Computed values

At the LAK on r2SCAN geometries level, an O atom (bonded to 4 In; to 5 In without the defect; 2.76 Å from the defect) at an O vacancy holding one H (charge +1; as H on metal; the missing O was bonded to 4 In; nearest metals In at 2.0 Å, In at 2.2 Å, In at 2.3 Å, In at 2.6 Å and In at 3.6 Å) in indium gallium oxide (amorphous, 2 In per 1 Ga) (remark: such values missed their lab check; a learned potential made the glass) shows an electric quadrupole coupling constant C_Q of the O-17 nucleus of -1.98 MHz.